DFT results

Formula & Symmetry & Functional & Result \\
\hline
rubidium scandium oxide RbScO₂ & P6₃/mmc & r2SCAN & root-mean-square displacement of Rb along one axis at 298 K 0.089 Å; root-mean-square displacement of Sc along one axis at 298 K 0.067 Å; root-mean-square displacement of O along one axis at 298 K 0.076 Å \\
half-Heusler MgCuSb & F4̄3m & r2SCAN & root-mean-square displacement of Mg along one axis at 298 K 0.105 Å; root-mean-square displacement of Cu along one axis at 298 K 0.096 Å; root-mean-square displacement of Sb along one axis at 298 K 0.079 Å \\
barium yttrium vanadium oxide Ba₂YVO₆ & Fm3̄m & r2SCAN & root-mean-square displacement of Ba along one axis at 298 K 0.086 Å; root-mean-square displacement of Y along one axis at 298 K 0.062 Å; root-mean-square displacement of V along one axis at 298 K 0.066 Å; root-mean-square displacement of O along one axis at 298 K 0.093 Å \\
Y-Pd-Ga compound YPd₂Ga & Pnma & r2SCAN & root-mean-square displacement of Y along one axis at 298 K 0.097 Å; root-mean-square displacement of Pd along one axis at 298 K 0.095 Å; root-mean-square displacement of Ga along one axis at 298 K 0.087 Å \\
B20 RhSn & - & r2SCAN & root-mean-square displacement of Rh along one axis at 298 K 0.077 Å; root-mean-square displacement of Sn along one axis at 298 K 0.072 Å \\
calcium magnesium sulfide CaMg₅S₆ & C2/m & r2SCAN & root-mean-square displacement of Ca along one axis at 298 K 0.084 Å; root-mean-square displacement of Mg along one axis at 298 K 0.098 Å; root-mean-square displacement of S along one axis at 298 K 0.083 Å \\
holmium gallium sulfide Ho₃GaS₆ & Cmc2₁ & r2SCAN & root-mean-square displacement of Ho along one axis at 298 K 0.086 Å; root-mean-square displacement of Ga along one axis at 298 K 0.090 Å; root-mean-square displacement of S along one axis at 298 K 0.089 Å \\
vacancy-ordered double perovskite Cs2TeBr6 & Fm-3m & r2SCAN+rVV10 & root-mean-square displacement of Cs along one axis at 298 K 0.176 Å; root-mean-square displacement of Te along one axis at 298 K 0.129 Å; root-mean-square displacement of Br along one axis at 298 K 0.169 Å \\
scheelite-type NaTcO₄ & - & r2SCAN & root-mean-square displacement of Na along one axis at 298 K 0.151 Å; root-mean-square displacement of Tc along one axis at 298 K 0.110 Å; root-mean-square displacement of O along one axis at 298 K 0.135 Å \\
titanium vanadium oxide TiVO₃ & R3̄ & r2SCAN+U & root-mean-square displacement of Ti along one axis at 298 K 0.062 Å; root-mean-square displacement of V along one axis at 298 K 0.061 Å; root-mean-square displacement of O along one axis at 298 K 0.071 Å \\
KCaBr3 & Pnma & r2SCAN+rVV10 & root-mean-square displacement of K along one axis at 298 K 0.189 Å; root-mean-square displacement of Ca along one axis at 298 K 0.132 Å; root-mean-square displacement of Br along one axis at 298 K 0.170 Å \\
SnGeO4 & Cmmm & r2SCAN & root-mean-square displacement of Sn along one axis at 298 K 0.052 Å; root-mean-square displacement of Ge along one axis at 298 K 0.054 Å; root-mean-square displacement of O along one axis at 298 K 0.069 Å \\
Mg6TiO8 & Fm-3m & r2SCAN & root-mean-square displacement of Mg along one axis at 298 K 0.069 Å; root-mean-square displacement of Ti along one axis at 298 K 0.057 Å; root-mean-square displacement of O along one axis at 298 K 0.065 Å \\
c-Zr₃N₄ & - & r2SCAN & root-mean-square displacement of Zr along one axis at 298 K 0.059 Å; root-mean-square displacement of N along one axis at 298 K 0.066 Å \\
calcium palladium platinum oxide CaPdPt₂O₆ & Cmmm & r2SCAN & root-mean-square displacement of Ca along one axis at 298 K 0.080 Å; root-mean-square displacement of Pd along one axis at 298 K 0.058 Å; root-mean-square displacement of Pt along one axis at 298 K 0.051 Å; root-mean-square displacement of O along one axis at 298 K 0.069 Å \\
copper tungsten oxide Cu₃WO₆ & Pa3̄ & r2SCAN & root-mean-square displacement of Cu along one axis at 298 K 0.110 Å; root-mean-square displacement of W along one axis at 298 K 0.063 Å; root-mean-square displacement of O along one axis at 298 K 0.083 Å \\